| formula | case | theory | remark | E_th (thermochemical, 0 K) [eV] |
|---|---|---|---|---|
| gas-phase dissociative ionization e⁻ + ScMe2(OH) → ScMe(OH)⁺ + CH3 + 2 e⁻ | - | PBE0-D3(BJ)//ωB97X-D3(BJ) | not checked against measurements | 8.82 |
| gas-phase ion-pair formation e⁻ + SiMe2(OSiMe3)2 → CH3Si(O)(CH3)OSi(CH3)3⁻ + SiMe3⁺ + e⁻ | parent molecule: octamethyltrisiloxane | r²SCAN-D4//ωB97X-D3(BJ) | not checked against measurements | 8.75 |